DFT results

When trigonal TaTi2Se4Te2 (space group P3m1) (-2% biaxial strain in the (0001) plane) is calculated with rev-vdW-DF2, the energy relative to the unstrained cell is 7.748 meV/atom and the mean in-plane stress, positive in tension is -2.336 GPa.